Relaxed structures from a DFT study of Gd on Mg's site in MgZn3Se4 (P-43m)

They can include metastable forms and reference structures, such as a clean host or a free molecule. Learned potentials proposed many of the starting structures, and made any amorphous part.

A periodic cell (GdMg5Se24Zn18, charge +1), relaxed in r2SCAN:
48
Lattice="-5.7376 -5.7376 5.7376 -5.7376 5.7376 5.7376 -5.7376 0 -11.4751" pbc="T T T"
Se -7.183 1.459 -7.223
Zn -8.537 -2.815 -5.759
Mg -5.723 0.001 -5.745
Zn -8.546 2.822 -5.71
Se -7.18 -1.446 -4.264
Se -9.995 1.463 -4.276
Se -9.893 -4.164 -4.166
Se -13.04 4.157 -4.168
Zn -8.598 -0.004 -2.868
Zn -2.933 -0.028 -2.934
Zn -5.739 2.863 -2.865
Zn -11.479 -2.804 -2.817
Zn -11.424 2.813 -2.821
Se -7.188 -4.252 -1.455
Se -4.272 -1.468 -1.476
Se -12.936 1.45 -1.453
Se -7.212 1.479 -1.48
Se -9.997 4.267 -1.469
Se -9.995 -1.441 -1.448
Zn -8.604 -2.87 -0.004
Mg -11.461 0.004 0.029
Mg -5.751 0.006 -0.033
Zn -8.605 2.859 -0.003
Se -10.022 -4.25 1.447
Se -7.214 -1.443 1.442
Se -4.272 1.452 1.446
Se -12.938 -1.47 1.471
Se -9.998 1.478 1.474
Se -7.215 4.267 1.463
Zn -5.725 -2.808 2.807
Zn -5.781 2.818 2.814
Zn -14.277 -0.031 2.926
Zn -8.611 -0.004 2.861
Zn -2.917 0.027 2.912
Zn -11.47 2.863 2.86
Se -7.312 -4.165 4.157
Se -4.177 4.167 4.17
Se -4.28 -1.473 4.281
Se -10.028 -1.446 4.258
Se -7.213 1.465 4.267
Gd -5.742 -5.727 5.743
Zn -8.669 -2.817 5.749
Mg -11.489 -0.002 5.739
Mg -5.737 0.012 5.734
Zn -8.666 2.82 5.701
Se -7.193 -1.473 7.187
Se -10.026 1.455 7.214
Zn -8.557 0.026 8.557

A periodic cell (GdMg5Se24Zn18, charge -1), relaxed in r2SCAN with forces of up to 0.29 eV/Å left:
48
Lattice="-5.7376 -5.7376 5.7376 -5.7376 5.7376 5.7376 -5.7376 0 -11.4751" pbc="T T T"
Se -7.241 -1.48 -9.97
Se -7.127 1.541 -7.22
Zn -9.215 -3.421 -6.31
Mg -11.427 0.083 -5.782
Mg -5.829 -0.044 -5.699
Zn -8.545 2.832 -5.708
Se -12.833 -1.514 -4.375
Se -7.292 -1.523 -4.32
Se -9.978 1.508 -4.251
Se -9.861 -4.193 -3.983
Zn -14.192 -0.005 -2.994
Zn -3.047 -0.026 -2.959
Zn -5.827 -2.788 -2.892
Zn -8.517 -0.011 -2.91
Zn -11.432 2.898 -2.861
Zn -5.729 2.866 -2.861
Zn -11.404 -2.744 -2.784
Se -15.579 -1.596 -1.63
Se -4.332 -1.453 -1.464
Se -12.858 1.436 -1.526
Se -7.201 1.495 -1.457
Se -7.189 -4.211 -1.388
Se -9.963 -1.356 -1.411
Se -10.011 4.272 -1.41
Mg -5.816 -0.03 0.041
Zn -8.617 2.852 0.018
Zn -8.573 -2.755 0.065
Mg -11.464 0.052 0.056
Se -10.082 -4.233 1.389
Se -4.282 1.529 1.368
Se -12.947 -1.437 1.502
Se -10.019 1.52 1.517
Se -7.238 4.299 1.473
Se -7.153 -1.505 1.552
Zn -8.557 -0.002 2.791
Zn -2.83 0.183 2.811
Zn -5.757 2.838 2.803
Zn -14.264 -0.027 3.035
Zn -5.176 -3.4 3.461
Se -7.496 -4.179 4.097
Se -10.057 -1.374 4.224
Se -4.189 -1.185 4.188
Se -7.212 1.52 4.247
Gd -5.615 -5.53 5.596
Zn -8.685 -2.755 5.683
Zn -8.621 2.912 5.688
Mg -11.489 0.036 5.766
Se -9.915 1.433 7.137

A periodic cell (GdMg5Se24Zn18, charge -3), relaxed in r2SCAN with forces of up to 0.22 eV/Å left:
48
Lattice="-5.7376 -5.7376 5.7376 -5.7376 5.7376 5.7376 -5.7376 0 -11.4751" pbc="T T T"
Se -7.129 1.631 -7.133
Zn -9.274 -3.355 -6.338
Mg -5.861 -0.021 -5.713
Zn -8.626 2.892 -5.712
Se -12.745 -1.431 -4.354
Se -12.774 3.968 -4.352
Se -7.24 -1.526 -4.268
Se -9.941 1.383 -4.315
Se -9.824 -4.107 -3.943
Zn -8.501 -0.018 -2.896
Zn -3.078 0.048 -2.886
Zn -11.384 2.695 -2.864
Zn -5.792 -2.781 -2.815
Zn -11.407 -2.696 -2.726
Se -12.907 1.387 -1.484
Se -7.255 1.54 -1.483
Se -4.303 -1.444 -1.37
Se -10.072 4.247 -1.435
Se -7.196 -4.218 -1.344
Se -9.936 -1.322 -1.347
Mg -5.863 0.04 0.039
Zn -8.648 2.888 0.033
Zn -8.596 -2.785 0.115
Mg -11.495 0.048 0.101
Se -4.625 1.734 1.339
Se -10.153 -4.218 1.42
Se -7.176 -1.472 1.517
Se -13.015 -1.406 1.523
Se -10.043 1.54 1.528
Se -7.355 4.381 1.491
Zn -2.429 0.361 2.361
Zn -8.66 -0.072 2.813
Zn -11.482 -2.762 2.917
Zn -5.905 2.951 2.897
Zn -14.313 0.005 3.055
Zn -5.199 -3.285 3.432
Se -3.933 -1.085 3.916
Se -7.526 -3.999 3.985
Se -7.252 1.426 4.233
Se -10.037 -1.423 4.255
Mg -5.562 -0.03 5.492
Gd -5.823 -5.344 5.722
Mg -11.477 -0.05 5.736
Zn -8.612 2.773 5.727
Zn -8.037 -3.604 6.467
Se -9.97 1.376 7.172
Zn -8.5 -0.076 8.5
Se -9.962 -1.501 9.926

A periodic cell (GdMg5Se24Zn18, charge -2, atomic moments summing to 0.6 μB), relaxed in r2SCAN with forces of up to 0.22 eV/Å left:
48
Lattice="-5.7376 -5.7376 5.7376 -5.7376 5.7376 5.7376 -5.7376 0 -11.4751" pbc="T T T"
Se -9.801 -1.139 -7.343
Se -7.155 1.605 -7.22
Zn -9.278 -3.431 -6.309
Mg -5.879 -0.026 -5.736
Zn -8.595 2.891 -5.712
Se -7.273 -1.512 -4.292
Se -12.773 -1.417 -4.301
Se -9.971 1.486 -4.261
Se -12.923 4.159 -4.257
Se -9.853 -4.161 -3.955
Zn -3.082 -0.036 -3.002
Zn -5.822 -2.789 -2.863
Zn -14.249 -0.013 -2.946
Zn -8.511 -0.005 -2.898
Zn -11.433 2.829 -2.839
Zn -11.374 -2.696 -2.745
Se -12.892 1.423 -1.478
Se -7.209 1.527 -1.483
Se -7.181 -4.232 -1.371
Se -4.313 -1.447 -1.438
Se -9.925 -1.337 -1.355
Se -10.036 4.261 -1.406
Mg -5.84 -0.001 0.009
Zn -8.637 2.827 0.026
Zn -8.567 -2.8 0.103
Mg -11.474 0.053 0.083
Se -10.146 -4.232 1.377
Se -4.431 1.56 1.421
Se -7.271 4.304 1.45
Se -7.154 -1.474 1.521
Se -12.957 -1.427 1.515
Se -10.026 1.511 1.547
Zn -2.72 0.265 2.634
Zn -8.625 -0.08 2.846
Zn -11.42 -2.782 2.921
Zn -5.822 2.916 2.885
Zn -14.283 -0.024 3.035
Zn -5.182 -3.314 3.419
Se -7.519 -4.077 3.874
Se -9.964 -1.475 4.318
Se -7.235 1.484 4.251
Mg -5.635 0.061 5.627
Gd -5.832 -5.344 5.672
Mg -11.446 -0.033 5.715
Zn -8.616 2.857 5.71
Zn -8.146 -3.347 6.158
Se -9.943 1.414 7.142
Se -9.951 -1.5 9.938

A periodic cell (GdMg5Se24Zn18, atomic moments summing to 0.6 μB), relaxed in r2SCAN:
48
Lattice="-5.7376 -5.7376 5.7376 -5.7376 5.7376 5.7376 -5.7376 0 -11.4751" pbc="T T T"
Se -7.134 1.383 -7.246
Zn -8.545 -2.83 -5.767
Mg -5.689 -0.045 -5.757
Zn -8.527 2.664 -5.697
Se -7.175 -1.44 -4.255
Se -10.001 1.393 -4.245
Se -9.884 -4.117 -4.111
Zn -2.908 -0.007 -2.946
Zn -11.415 2.888 -2.909
Zn -5.743 2.86 -2.885
Zn -11.553 -2.762 -2.839
Zn -8.6 -0.025 -2.835
Zn -14.642 0.214 -2.566
Se -7.172 -4.259 -1.458
Se -4.245 -1.471 -1.524
Se -12.858 1.543 -1.464
Se -7.198 1.47 -1.48
Se -9.946 4.261 -1.489
Se -10.009 -1.456 -1.435
Gd -16.914 0.182 -0.296
Mg -5.736 -0.036 -0.067
Zn -8.6 -2.872 -0.013
Mg -11.473 0.022 0.003
Zn -8.587 2.858 -0.003
Se -10.022 -4.259 1.425
Se -12.95 -1.495 1.427
Se -7.219 -1.443 1.428
Se -4.248 1.388 1.389
Se -9.999 1.474 1.462
Se -7.181 4.25 1.476
Zn -5.705 -2.83 2.799
Zn -2.84 -0.041 2.825
Zn -5.8 2.672 2.785
Zn -14.257 -0.024 2.899
Zn -8.647 -0.037 2.85
Zn -11.465 2.862 2.851
Se -7.359 -4.11 4.145
Se -4.196 3.849 4.186
Se -10.055 -1.463 4.261
Se -4.264 -1.462 4.261
Se -7.239 1.384 4.257
Zn -8.563 2.887 5.672
Zn -8.645 -2.763 5.81
Mg -5.774 -0.053 5.771
Mg -11.467 0.014 5.752
Se -10.001 1.542 7.125
Se -7.13 4.282 7.129
Se -7.318 -1.363 7.311

A periodic cell (GdMg5Se24Zn18, charge -1), relaxed in r2SCAN with forces of up to 0.30 eV/Å left:
48
Lattice="-5.7376 -5.7376 5.7376 -5.7376 5.7376 5.7376 -5.7376 0 -11.4751" pbc="T T T"
Se -7.218 -1.475 -9.957
Zn -8.544 0.186 -8.65
Se -9.902 -1.167 -7.26
Se -7.113 1.547 -7.203
Zn -9.319 -3.485 -6.442
Mg -5.831 -0.047 -5.683
Mg -11.408 0.087 -5.748
Zn -8.538 2.832 -5.688
Se -12.826 -1.512 -4.356
Se -7.274 -1.513 -4.282
Se -9.958 1.505 -4.218
Se -9.856 -4.186 -4.007
Zn -3.069 -0.051 -2.959
Zn -14.187 -0.009 -2.974
Zn -5.826 -2.804 -2.872
Zn -8.496 -0.014 -2.867
Zn -11.376 -2.754 -2.768
Zn -11.422 2.897 -2.839
Zn -5.729 2.869 -2.837
Se -15.577 -1.595 -1.605
Se -12.863 1.444 -1.512
Se -7.198 -4.227 -1.379
Se -4.325 -1.473 -1.441
Se -9.946 -1.364 -1.371
Se -7.181 1.492 -1.419
Se -10.006 4.272 -1.387
Zn -8.612 2.849 0.036
Zn -8.558 -2.786 0.096
Mg -5.789 -0.037 0.07
Mg -11.471 0.055 0.071
Se -10.09 -4.234 1.409
Se -4.276 1.532 1.398
Se -12.941 -1.442 1.52
Se -10.003 1.506 1.538
Se -7.232 4.295 1.492
Se -7.112 -1.537 1.597
Zn -8.542 -0.015 2.824
Zn -5.752 2.844 2.832
Zn -14.287 -0.026 3.027
Zn -5.332 -3.242 3.345
Se -7.542 -4.186 4.106
Se -10.051 -1.373 4.248
Se -7.197 1.509 4.269
Gd -5.64 -5.51 5.578
Zn -8.686 -2.75 5.712
Zn -8.6 2.904 5.711
Mg -11.49 0.038 5.779
Se -9.914 1.433 7.15

A periodic cell (GdMg5Se24Zn18, charge -1), relaxed in r2SCAN with forces of up to 0.33 eV/Å left:
48
Lattice="-5.7376 -5.7376 5.7376 -5.7376 5.7376 5.7376 -5.7376 0 -11.4751" pbc="T T T"
Se -7.153 1.517 -7.217
Zn -9.07 -3.242 -6.105
Gd -11.297 -5.526 -5.849
Mg -5.844 -0.06 -5.704
Zn -8.556 2.828 -5.714
Se -7.346 -1.564 -4.359
Se -9.996 1.499 -4.265
Se -9.867 -4.212 -3.906
Zn -14.187 -0.012 -3.004
Zn -5.861 -2.812 -2.895
Zn -8.567 -0.038 -2.919
Zn -3.035 -0.027 -2.94
Zn -11.448 2.899 -2.878
Zn -5.743 2.859 -2.855
Zn -11.449 -2.748 -2.764
Se -4.368 -1.456 -1.483
Se -12.863 1.441 -1.527
Se -7.23 1.469 -1.48
Se -7.195 -4.23 -1.367
Se -9.986 -1.378 -1.406
Se -10.029 4.245 -1.399
Mg -11.478 0.045 0.049
Mg -5.844 -0.04 0.04
Zn -8.637 2.818 0.02
Zn -8.599 -2.777 0.081
Se -4.298 1.529 1.342
Se -10.104 -4.258 1.405
Se -7.191 -1.501 1.544
Se -1.512 -1.469 1.478
Se -12.956 -1.447 1.499
Se -10.049 1.509 1.522
Se -7.257 4.278 1.463
Zn -8.59 -0.013 2.791
Zn -2.847 0.184 2.777
Zn -5.772 2.827 2.793
Zn -14.252 -0.072 3.074
Zn -5.005 -3.485 3.602
Se -7.445 -4.207 4.099
Se -10.072 -1.389 4.234
Se -4.214 -1.169 4.164
Se -7.243 1.52 4.237
Zn -8.666 -2.791 5.645
Mg -5.718 0.084 5.676
Zn -8.645 2.922 5.678
Mg -11.483 0.027 5.797
Se -7.102 -1.527 7.091
Se -9.912 1.442 7.157
Se -9.843 -1.611 9.831

A periodic cell (GdMg5Se24Zn18, atomic moments summing to 0.6 μB), relaxed in r2SCAN with forces of up to 0.14 eV/Å left:
48
Lattice="-5.7376 -5.7376 5.7376 -5.7376 5.7376 5.7376 -5.7376 0 -11.4751" pbc="T T T"
Se -9.878 4.113 -7.325
Se -7.18 1.462 -7.185
Gd -11.181 -5.426 -5.918
Zn -8.889 -3.127 -5.921
Mg -5.796 -0.069 -5.701
Mg -11.442 0.035 -5.747
Zn -8.544 2.817 -5.685
Se -7.327 -1.578 -4.357
Se -12.89 -1.47 -4.294
Se -9.982 1.468 -4.256
Se -12.848 4.346 -4.328
Se -9.903 -4.22 -3.873
Zn -5.81 -2.829 -2.895
Zn -14.267 0.03 -2.879
Zn -8.565 -0.049 -2.899
Zn -2.958 -0.045 -2.926
Zn -11.433 2.901 -2.895
Zn -5.742 2.861 -2.856
Zn -11.491 -2.771 -2.731
Se -4.298 -1.478 -1.469
Se -12.862 1.471 -1.508
Se -7.209 1.461 -1.476
Se -7.156 -4.24 -1.379
Se -9.985 -1.397 -1.395
Se -10.005 4.229 -1.398
Zn -8.613 -2.857 0.035
Mg -5.757 -0.008 -0.013
Zn -8.603 2.831 0.032
Mg -11.463 0.053 0.053
Se -10.059 -4.275 1.443
Se -4.259 1.473 1.409
Se -7.204 -1.453 1.481
Se -12.939 -1.446 1.493
Se -10.006 1.493 1.529
Se -7.198 4.266 1.479
Zn -2.809 0.055 2.808
Zn -5.768 2.787 2.826
Zn -5.675 -2.825 2.907
Zn -8.602 -0.002 2.877
Zn -14.246 -0.081 3.065
Se -7.381 -4.152 4.135
Se -4.241 -1.349 4.205
Se -10.049 -1.419 4.271
Se -7.217 1.477 4.292
Zn -8.662 -2.775 5.744
Zn -8.576 2.928 5.742
Mg -11.446 0.036 5.808
Se -9.952 1.506 7.236

A periodic cell (GdMg5Se24Zn18, atomic moments summing to 0.6 μB), relaxed in r2SCAN:
48
Lattice="-5.7376 -5.7376 5.7376 -5.7376 5.7376 5.7376 -5.7376 0 -11.4751" pbc="T T T"
Zn -8.592 -0.02 -8.611
Se -9.994 -1.466 -7.202
Se -7.208 1.454 -7.201
Mg -5.731 -0.006 -5.755
Zn -8.597 -2.859 -5.713
Zn -8.619 2.818 -5.722
Se -12.939 -1.456 -4.268
Se -7.177 -1.453 -4.258
Se -10.011 1.437 -4.256
Se -12.933 4.16 -4.184
Se -9.94 -4.111 -4.084
Zn -14.356 -0.012 -2.855
Zn -8.598 -0.008 -2.868
Zn -2.895 -0.006 -2.931
Zn -5.75 2.868 -2.88
Zn -11.499 -2.777 -2.761
Zn -11.474 2.775 -2.79
Se -4.223 -1.484 -1.485
Se -7.206 1.479 -1.485
Se -10 4.255 -1.463
Se -7.186 -4.252 -1.448
Se -10.003 -1.397 -1.402
Se -12.99 1.418 -1.403
Mg -5.715 -0.001 -0.078
Zn -8.604 -2.858 -0.005
Zn -8.602 2.864 -0.004
Mg -11.501 0.008 0.068
Se -10.027 -4.255 1.435
Se -7.205 -1.405 1.404
Se -4.217 1.408 1.388
Se -12.988 -1.481 1.479
Se -10.002 1.481 1.477
Se -7.196 4.247 1.466
Zn -5.705 -2.775 2.774
Zn -5.732 2.744 2.787
Zn -14.323 -0.003 2.917
Zn -8.616 -0.009 2.859
Zn -11.461 2.87 2.87
Se -7.316 -4.085 4.079
Se -4.232 4.105 4.145
Se -10.047 -1.44 4.253
Se -7.21 1.435 4.256
Gd -5.719 -5.625 5.667
Zn -8.632 -2.805 5.73
Mg -5.734 -0.007 5.733
Zn -8.581 2.843 5.734
Mg -11.485 0.008 5.755
Se -10.001 1.467 7.204

A periodic cell (GdMg11Se48Zn36, charge +1), relaxed in r2SCAN:
96
Lattice="5.7376 11.4751 5.7376 5.7376 5.7376 -11.4751 -5.7376 11.4751 -5.7376" pbc="T T T"
Gd 0.009 17.218 -17.196
Zn 0.035 14.288 -14.272
Se 1.477 15.749 -12.93
Mg 0.008 11.481 -11.47
Zn -2.864 14.346 -11.47
Zn 2.874 14.334 -11.466
Mg -0.002 17.21 -11.46
Zn 2.869 20.082 -11.458
Zn 2.809 8.668 -11.44
Se 4.269 10.02 -10.004
Se 1.471 12.943 -10.008
Se -1.471 15.741 -10.003
Se 4.269 15.74 -10.008
Se 1.468 18.68 -10.007
Se 4.269 21.488 -10.002
Zn -2.801 11.504 -8.67
Zn 0.005 8.608 -8.602
Zn 2.86 11.483 -8.602
Zn 0.012 14.345 -8.618
Zn 5.724 14.332 -8.613
Zn 2.867 17.204 -8.615
Zn 5.724 20.08 -8.607
Zn 2.86 22.938 -8.605
Zn 2.805 5.765 -8.535
Zn 5.706 8.673 -8.537
Se 4.268 7.206 -7.192
Se 1.473 10.003 -7.21
Se 7.214 10.028 -7.179
Se -1.453 12.944 -7.209
Se 4.267 12.94 -7.207
Se 1.475 15.735 -7.216
Se 7.199 15.741 -7.212
Se 4.271 18.671 -7.214
Se 1.464 21.474 -7.207
Se 7.192 21.495 -7.216
Se 4.257 24.401 -7.187
Zn 8.544 14.284 -5.764
Zn -2.797 14.413 -5.772
Mg 0.015 17.213 -5.763
Zn 2.877 20.079 -5.757
Mg 0.003 5.744 -5.73
Zn -2.8 8.549 -5.704
Zn 2.859 8.608 -5.728
Mg 0.016 11.472 -5.741
Mg 5.713 11.475 -5.723
Zn 2.866 14.337 -5.742
Mg 5.729 17.208 -5.738
Se 1.468 7.205 -4.269
Se -1.455 10.01 -4.264
Se 4.26 9.997 -4.263
Se 1.469 12.942 -4.271
Se 7.181 12.93 -4.253
Se 4.268 15.737 -4.274
Se -1.44 15.767 -4.262
Se 1.484 18.668 -4.294
Se 7.201 18.677 -4.268
Se 4.291 21.47 -4.289
Se -4.163 13.06 -4.166
Se 9.906 15.645 -4.162
Zn 0.036 2.931 -2.928
Zn -2.863 5.734 -2.862
Zn 2.874 5.747 -2.879
Zn 0.009 8.596 -2.866
Zn 5.733 8.599 -2.872
Zn 2.859 11.466 -2.871
Zn 0.017 14.344 -2.869
Zn 5.718 14.341 -2.86
Zn 2.869 17.2 -2.877
Zn -0.029 20.022 -2.932
Zn -2.802 11.455 -2.804
Se 1.572 21.383 -1.568
Se 1.473 4.283 -1.47
Se -1.471 7.208 -1.472
Se 4.269 7.204 -1.471
Se 1.466 10.001 -1.471
Se 4.26 12.934 -1.467
Se 1.473 15.75 -1.469
Se -1.467 18.678 -1.467
Se 4.287 18.664 -1.481
Se -1.447 12.96 -1.447
Se 7.185 15.732 -1.446
Mg 0 5.752 -0.001
Zn 2.861 8.596 -0.014
Mg 0.002 11.46 0.001
Mg 5.737 11.47 -0.009
Zn 2.867 14.342 -0.013
Mg 0.003 17.206 0.004
Se 1.471 7.207 1.47
Se 4.262 10.005 1.461
Se 7.207 12.939 1.463
Se 1.451 12.956 1.452
Se 4.258 15.758 1.454
Se 1.471 18.683 1.472
Zn 2.811 11.454 2.813
Zn 2.862 5.734 2.862
Se 4.181 13.045 4.18

A periodic cell (GdMg5Se24Zn18, charge +1), relaxed in HSE06:
48
Lattice="-5.7376 -5.7376 5.7376 -5.7376 5.7376 5.7376 -5.7376 0 -11.4751" pbc="T T T"
Se -7.183 1.45 -7.22
Zn -8.536 -2.808 -5.759
Mg -5.722 0 -5.746
Zn -8.548 2.816 -5.708
Se -7.175 -1.441 -4.265
Se -10.003 1.457 -4.277
Se -9.895 -4.162 -4.167
Se -13.042 4.154 -4.168
Zn -14.288 0.022 -2.919
Zn -8.595 0.002 -2.868
Zn -2.931 -0.028 -2.935
Zn -5.739 2.865 -2.868
Zn -11.484 -2.803 -2.813
Zn -11.429 2.809 -2.816
Se -4.275 -1.464 -1.47
Se -7.204 1.476 -1.476
Se -10.001 4.269 -1.464
Se -7.185 -4.253 -1.449
Se -9.997 -1.434 -1.449
Se -12.936 1.444 -1.445
Zn -8.604 -2.863 -0.004
Mg -11.46 0.003 0.028
Mg -5.752 0.005 -0.032
Zn -8.605 2.854 -0.004
Se -10.023 -4.253 1.442
Se -7.212 -1.436 1.442
Se -4.272 1.446 1.439
Se -12.936 -1.466 1.464
Se -10.005 1.475 1.47
Se -7.21 4.268 1.457
Zn -5.722 -2.803 2.805
Zn -5.777 2.814 2.81
Zn -14.278 -0.029 2.928
Zn -8.614 0.002 2.861
Zn -2.922 0.023 2.913
Zn -11.469 2.865 2.861
Se -7.312 -4.163 4.158
Se -4.176 4.165 4.17
Se -4.287 -1.47 4.288
Se -10.034 -1.441 4.259
Se -7.205 1.458 4.268
Gd -5.743 -5.727 5.742
Zn -8.671 -2.809 5.749
Mg -11.489 -0.002 5.739
Mg -5.737 0.011 5.734
Zn -8.663 2.814 5.698
Se -7.186 -1.471 7.182
Se -10.027 1.449 7.212

A periodic cell (GdMg5Se24Zn18, net moment 1 μB), relaxed in HSE06:
48
Lattice="-5.7376 -5.7376 5.7376 -5.7376 5.7376 5.7376 -5.7376 0 -11.4751" pbc="T T T"
Se -7.135 1.38 -7.243
Zn -8.547 -2.832 -5.77
Mg -5.689 -0.042 -5.755
Zn -8.524 2.669 -5.696
Se -7.173 -1.441 -4.264
Se -10.004 1.384 -4.253
Se -9.89 -4.113 -4.108
Zn -2.908 -0.013 -2.944
Zn -11.415 2.882 -2.914
Zn -5.745 2.863 -2.886
Zn -11.565 -2.76 -2.844
Zn -8.599 -0.03 -2.838
Zn -14.64 0.226 -2.566
Se -7.167 -4.257 -1.458
Se -4.246 -1.469 -1.509
Se -12.854 1.536 -1.462
Se -7.195 1.465 -1.48
Se -9.955 4.264 -1.485
Se -10.018 -1.458 -1.439
Mg -5.738 -0.035 -0.067
Zn -8.599 -2.866 -0.016
Mg -11.471 0.019 0.001
Zn -8.584 2.856 -0.004
Se -10.02 -4.259 1.424
Se -12.947 -1.486 1.423
Se -7.213 -1.44 1.429
Se -4.248 1.382 1.383
Se -10 1.467 1.456
Se -7.172 4.251 1.471
Zn -5.705 -2.828 2.805
Zn -2.841 -0.04 2.825
Zn -5.793 2.669 2.781
Zn -11.46 2.866 2.847
Zn -14.262 -0.019 2.902
Zn -8.644 -0.036 2.851
Se -7.365 -4.11 4.146
Se -4.189 3.863 4.181
Se -10.053 -1.464 4.264
Se -4.267 -1.453 4.266
Se -7.228 1.377 4.261
Mg -11.466 0.011 5.748
Zn -8.559 2.878 5.676
Zn -8.642 -2.76 5.817
Mg -5.776 -0.058 5.773
Se -10.008 1.535 7.125
Se -7.127 4.284 7.125
Se -7.318 -1.352 7.309
Gd -11.198 0.175 11.199

A periodic cell (GdMg5Se24Zn18, charge -1), relaxed in HSE06:
48
Lattice="-5.7376 -5.7376 5.7376 -5.7376 5.7376 5.7376 -5.7376 0 -11.4751" pbc="T T T"
Se -7.226 -1.462 -9.982
Se -7.124 1.531 -7.216
Zn -9.2 -3.41 -6.301
Mg -11.428 0.088 -5.78
Mg -5.833 -0.048 -5.691
Zn -8.548 2.836 -5.714
Se -7.307 -1.534 -4.334
Se -9.977 1.505 -4.251
Se -9.863 -4.203 -3.988
Zn -14.197 -0.004 -2.987
Zn -3.045 -0.035 -2.965
Zn -5.831 -2.785 -2.897
Zn -8.514 -0.014 -2.909
Zn -11.433 2.905 -2.863
Zn -11.409 -2.748 -2.787
Se -4.338 -1.451 -1.457
Se -12.849 1.433 -1.522
Se -7.193 1.496 -1.458
Se -7.189 -4.209 -1.388
Se -9.968 -1.357 -1.412
Se -10.018 4.276 -1.4
Mg -5.823 -0.033 0.045
Zn -8.619 2.846 0.017
Zn -8.569 -2.752 0.072
Mg -11.459 0.051 0.06
Se -10.082 -4.232 1.388
Se -4.286 1.526 1.361
Se -12.944 -1.435 1.492
Se -10.024 1.519 1.519
Se -7.23 4.292 1.467
Se -7.136 -1.516 1.565
Zn -8.556 -0.007 2.786
Zn -2.829 0.181 2.805
Zn -5.759 2.832 2.81
Zn -11.466 -2.861 2.875
Zn -14.261 -0.034 3.037
Zn -5.177 -3.394 3.45
Se -7.487 -4.19 4.096
Se -10.057 -1.366 4.229
Se -4.194 -1.185 4.194
Se -7.218 1.509 4.25
Gd -5.617 -5.52 5.6
Zn -8.68 -2.756 5.677
Zn -8.615 2.918 5.689
Mg -11.494 0.037 5.765
Se -7.097 -1.503 7.098
Se -9.914 1.429 7.128
Se -9.86 -1.58 9.859

A periodic cell (GdMg5Se24Zn18, charge -3), relaxed in HSE06:
48
Lattice="-5.7376 -5.7376 5.7376 -5.7376 5.7376 5.7376 -5.7376 0 -11.4751" pbc="T T T"
Se -7.123 1.619 -7.13
Zn -9.256 -3.339 -6.329
Mg -5.863 -0.028 -5.704
Zn -8.632 2.892 -5.72
Se -12.741 -1.414 -4.363
Se -12.757 3.979 -4.367
Se -7.256 -1.544 -4.29
Se -9.943 1.377 -4.314
Se -9.831 -4.116 -3.951
Zn -14.238 -0.07 -2.969
Zn -8.499 -0.03 -2.898
Zn -3.074 0.054 -2.885
Zn -11.387 2.698 -2.858
Zn -5.8 -2.779 -2.82
Zn -11.41 -2.695 -2.735
Se -12.902 1.383 -1.471
Se -7.246 1.536 -1.488
Se -4.311 -1.441 -1.367
Se -10.074 4.251 -1.425
Se -7.193 -4.217 -1.339
Se -9.941 -1.321 -1.345
Mg -5.878 0.025 0.04
Zn -8.644 2.875 0.033
Zn -8.594 -2.784 0.121
Mg -11.492 0.045 0.109
Se -4.639 1.731 1.319
Se -10.153 -4.219 1.419
Se -7.161 -1.489 1.539
Se -13.01 -1.412 1.513
Se -10.048 1.54 1.529
Se -7.348 4.38 1.488
Zn -2.42 0.359 2.358
Zn -8.665 -0.082 2.814
Zn -11.47 -2.759 2.921
Zn -5.901 2.947 2.905
Zn -14.305 0 3.053
Zn -5.2 -3.273 3.422
Se -3.929 -1.079 3.914
Se -7.519 -3.989 3.993
Se -7.26 1.419 4.231
Se -10.011 -1.444 4.281
Mg -5.562 -0.021 5.487
Gd -5.833 -5.323 5.724
Mg -11.475 -0.061 5.727
Zn -8.613 2.779 5.728
Zn -8.062 -3.57 6.452
Se -9.976 1.368 7.164
Se -9.983 -1.474 9.945

A periodic cell (GdMg5Se24Zn18, charge -2, net moment 1 μB), relaxed in HSE06:
48
Lattice="-5.7376 -5.7376 5.7376 -5.7376 5.7376 5.7376 -5.7376 0 -11.4751" pbc="T T T"
Se -9.815 -1.144 -7.325
Se -7.151 1.587 -7.22
Zn -9.251 -3.417 -6.294
Mg -5.883 -0.031 -5.725
Zn -8.599 2.886 -5.723
Se -7.289 -1.53 -4.308
Se -12.778 -1.404 -4.304
Se -9.969 1.481 -4.262
Se -12.921 4.183 -4.265
Se -9.859 -4.175 -3.966
Zn -3.069 -0.039 -3.001
Zn -5.822 -2.787 -2.868
Zn -14.258 -0.007 -2.933
Zn -8.507 -0.006 -2.899
Zn -11.381 -2.704 -2.756
Zn -11.431 2.839 -2.846
Se -12.876 1.424 -1.474
Se -7.204 1.531 -1.48
Se -7.18 -4.225 -1.366
Se -4.315 -1.446 -1.433
Se -9.935 -1.333 -1.363
Se -10.044 4.27 -1.399
Mg -5.852 -0.011 0.008
Zn -8.635 2.835 0.027
Zn -8.562 -2.78 0.106
Mg -11.471 0.05 0.091
Se -10.134 -4.232 1.372
Se -4.432 1.543 1.41
Se -7.252 4.303 1.443
Se -7.136 -1.48 1.545
Se -12.957 -1.436 1.508
Se -10.029 1.513 1.543
Zn -2.736 0.25 2.649
Zn -8.632 -0.087 2.845
Zn -11.412 -2.784 2.922
Zn -5.814 2.905 2.884
Zn -14.278 -0.027 3.036
Zn -5.177 -3.316 3.416
Se -7.508 -4.076 3.883
Se -7.241 1.473 4.244
Se -9.951 -1.488 4.333
Mg -5.646 0.072 5.633
Gd -5.836 -5.334 5.664
Mg -11.443 -0.037 5.704
Zn -8.612 2.86 5.707
Zn -8.167 -3.313 6.139
Se -9.947 1.408 7.133
Se -9.97 -1.484 9.949
